First-principles data

When Zr2MgTe4 (P-1) is calculated with DFT-r2SCAN, the net moment is 0.00 μB/atom.

When BeTi (Pm-3m) is calculated with DFT-PBEsol, the net moment is 0.00 μB/atom.

When Zn4O3S (I-42m) is calculated with DFT-r2SCAN, the net moment is 0.00 μB/atom.

When Bi2GeO5 (Cmc21) is calculated with r2SCAN+rVV10, the net moment is 0.00 μB/atom.

We ran r2SCAN+D4 on α-trizinc divanadate and found that its net moment is 0.00 μB/atom.

When W8Lu7BaO32 (P1) is calculated with r2SCAN+U (remark: the magnetic order is undecided), the net moment is 0.15 μB/atom.

When α-stannous sulfide (Pnma) is calculated with rev-vdW-DF2, the net moment is 0.00 μB/atom.

We ran DFT-r2SCAN on PdBi8Si7O28 (P1) (remark: the magnetic order is undecided) and found that its net moment is 0.05 μB/atom.

When bismuth(III) azide (Bi(N3)3) (R-3) is calculated with r2SCAN+rVV10, the net moment is 0.00 μB/atom.

We ran DFT-r2SCAN on ZrNa2Ge2O7 (P-1) and found that its net moment is 0.00 μB/atom.

When BaSiSe3 (C2/m) is calculated with r2SCAN+rVV10, the net moment is 0.00 μB/atom.

When MoYN2 (C2/m) is calculated with DFT-r2SCAN, the net moment is 0.00 μB/atom.

When lithium yttrium fluoride (LiYF4) (I41/a) is calculated with DFT-HSE06, the net moment is 0.00 μB/atom.

When YEr7Na24Br48 (P-1) is calculated with r2SCAN+rVV10 (remark: 4f moments left out), the net moment is 0.00 μB/atom.

When CdI2-type germanium(II) iodide (P-3m1) is calculated with rev-vdW-DF2, the net moment is 0.00 μB/atom.

We ran DFT-HSE06 on Be2AsN3 (Cmc21) and found that its net moment is 0.00 μB/atom.